r²SCAN with HSE06 band edges predicts that Ag on Zr's site in monoclinic ZrO2 (P21/c) (remark: less sure for a partly filled d or f shell; a charge may not be stable; the host's gap may be too narrow) has a transition level above valence band (+1/0) of 0.98 eV, a transition level below conduction band (+1/0) of 4.23 eV, a transition level above valence band (0/-1) of 1.10 eV and a transition level below conduction band (0/-1) of 4.11 eV.
HSE06 on r²SCAN+rVV10 geometries predicts that wurtzite ZnS, 180° domain wall, (21-30) wall plane (IDB*-type boundary kinked every 2½ cells, advancing by displacement of its kinks, biaxially strained by +4% in the plane normal to the polar axis) (remark: not checked against measurements) has a wall energy of 109.9 mJ/m² and a barrier for the whole wall to move one step of 67.7 mJ/m².
r²SCAN-D4//ωB97X-D3(BJ) predicts that the reaction Pd(OAc)2(g) + e⁻ → Pd(OAc)⁺(g) + OAc(g) + 2e⁻ (remark: not checked against measurements) has a thermochemical threshold energy at 0 K of 11.88 eV.
r²SCAN + Boltzmann transport with a constant relaxation time gives Ga (elemental gallium) (Cmcm) (r2SCAN-optimized geometry with lattice parameters a < c < b) (remark: this method missed its lab check on Hall coefficients for a constant mean free path; the lattice has imaginary phonons at 295 K in one or more functionals; the mean Hall coefficient's sign depends on the scattering that is assumed) an ordinary weak-field Hall coefficient at 295 K (negative if electron-like) (field along a) of 0.055 ×10⁻¹⁰ m³/C, an ordinary weak-field Hall coefficient at 295 K (negative if electron-like) (field along b) of 0.265 ×10⁻¹⁰ m³/C, an ordinary weak-field Hall coefficient at 295 K (negative if electron-like) (field along c) of 0.077 ×10⁻¹⁰ m³/C and an ordinary weak-field Hall coefficient at 295 K (negative if electron-like) (averaged over directions) of 0.132 ×10⁻¹⁰ m³/C.